DFT results

compound	space group	case	theory	ΔE_ads of undissociated CO (relaxed and computed with an ML potential) [eV]
Ti3Ta2C4	C2/m	(31-2) surface	PET-MAD	-3.01